TlHg3Cd3GeAs3Se12 (R3)
functional: HSE06
theoretical direct band gap: 2.53 eV

AlGeSe (R$\bar{3}$m, no. 166)
functional: HSE06
theoretical direct band gap: 1.45 eV

manganese titanium nitride (MnTiN$_{2}$) (I$\bar{4}$2d, no. 122)
functional: HSE06
theoretical direct band gap: 2.63 eV

LiScSb$_{4}$O$_{8}$ (P$\bar{4}$b2, no. 117)
functional: HSE06
theoretical direct band gap: 3.45 eV

WO3 (I-43m)
functional: HSE06
theoretical direct band gap: 2.69 eV
measured: WO3 (P21/c): smallest direct gap 3.5 eV (direct optical gap, photoelectrochemical)

KHI$_{2}$ (P2$_{1}$/m, no. 11)
functional: r2SCANh
theoretical direct band gap: 4.56 eV
theoretical E$_{gap}$ with SO coupling: 4.39 eV
calculated density: 3.09 g/cm^3
energy above the convex hull of competing phases: 31 meV/atom

Cs$_{2}$TlSbTe$_{3}$ (P2$_{1}$3, no. 198)
functional: HSE06
theoretical direct band gap: 2.20 eV
theoretical E$_{gap}$ with SO coupling: 1.95 eV
calculated density: 5.00 g/cm^3
energy above the convex hull of competing phases: -7 meV/atom

zinc-blende GaP (F-43m)
functional: HSE06
theoretical direct band gap: 2.72 eV
calculated density: 4.09 g/cm^3
measured: smallest direct gap 2.78 eV (298 K, at zone centre), density 4.13 g/cm³ (theoretical density)

cesium bismuth antimonide (Cs$_{2}$BiSb) (P2$_{1}$/c, no. 14)
functional: HSE06
theoretical direct band gap: 0.85 eV

titanium tungsten oxide (TiWO$_{5}$) (C2/m, no. 12)
functional: HSE06
theoretical direct band gap: 3.54 eV

cesium lead antimonide (CsPbSb) (P6$_{3}$mc, no. 186)
functional: HSE06
theoretical direct band gap: 0.85 eV

Na2Mo2O7 (C2/m)
functional: HSE06
theoretical direct band gap: 5.45 eV
theoretical E$_{gap}$ with SO coupling: 5.28 eV
calculated density: 3.22 g/cm^3
energy above the convex hull of competing phases: 5 meV/atom
measured: Na2Mo2O7 (orthorhombic, Cmce): density 3.53 g/cm³